DFT results

Task: estimate the r2SCAN meta-GGA result for a Ga atom (bonded to 4 O; 3.43 Å from the defect) at an O vacancy holding two H (charge 0; as two H on metals; the missing O was bonded to 1 In, 1 Ga and 1 Zn; nearest metals Ga at 1.8 Å, Zn at 2.2 Å, In at 2.3 Å, Zn at 2.8 Å and Ga at 3.6 Å) in amorphous InGaZnO4 (remark: such values missed their lab check; a learned potential made the glass; includes a lasting rearrangement of the glass; the sign means little, as η is near 1).
Answer: C_Q(⁷¹Ga) -13.3 MHz and asymmetry ηQ of the quadrupole coupling tensor 0.94

Q: What does r2SCAN with semicore states give for a Ga atom (bonded to 4 O at 1.80 to 1.88 Å) in amorphous In-Ga-Zn oxide (In:Ga:Zn = 1:3:2) (defect-free, quenched sample 1) (remark: such values missed their lab check; a learned potential made the glass)?
A: The C_Q(⁷¹Ga) is 25.3 MHz.

Task: estimate the LAK on r2SCAN geometries result for a Ga atom (bonded to 4 O; 3.55 Å from the defect) at an O vacancy holding one H (charge +1; as H on metal; the missing O was bonded to 2 Ga and 1 Zn; nearest metals Ga at 1.8 Å, Zn at 1.9 Å, Ga at 2.6 Å, Ga at 2.7 Å and Ga at 3.7 Å) in amorphous In-Ga-Zn oxide (In:Ga:Zn = 2:1:1) (remark: such values missed their lab check; a learned potential made the glass).
Answer: C_Q(⁷¹Ga) 18.4 MHz

Task: estimate the LAK on r2SCAN geometries result for a Ga atom (bonded to 5 O; 2.67 Å from the defect) at interstitial H (charge -1; as a hydroxyl; nearest metals Ga at 2.5 Å, Ga at 2.6 Å, Ga at 2.6 Å, Ga at 2.7 Å and Ga at 3.0 Å) in amorphous Ga2O3 (remark: such values missed their lab check; a learned potential made the glass; metals trap two of the electrons, and in HSE06 such forms are almost never as stable as charge +1).
Answer: C_Q(⁷¹Ga) -15.5 MHz

Task: estimate the HSE06 on r2SCAN geometries result for a Ga atom (bonded to 4 O; 3.89 Å from the defect) at an O vacancy (charge +2; the missing O was bonded to 2 Ga and 1 Zn; nearest metals Ga at 1.9 Å, Ga at 2.0 Å, Zn at 2.2 Å, Zn at 3.1 Å and Ga at 3.2 Å) in amorphous oxide of Ga and Zn in the atomic ratio 1:1 (remark: such values missed their lab check; a learned potential made the glass).
Answer: C_Q(⁷¹Ga) 12.8 MHz

Task: estimate the r2SCAN meta-GGA result for a Ga atom (bonded to 4 O at 1.81 to 1.86 Å) in amorphous In-Ga oxide (In:Ga = 1:5) (defect-free, quenched sample 1) (remark: such values missed their lab check; a learned potential made the glass).
Answer: C_Q(⁷¹Ga) -19.3 MHz and asymmetry ηQ of the quadrupole coupling tensor 0.17

Task: estimate the r2SCAN meta-GGA result for a Ga atom (bonded to 6 O at 1.92 to 2.04 Å) in amorphous InGaZnO_x (In/Ga/Zn molar ratio 1/4/1) (no defects, quench #2) (remark: such values missed their lab check; a learned potential made the glass).
Answer: C_Q(⁷¹Ga) -6.4 MHz and asymmetry ηQ of the quadrupole coupling tensor 0.76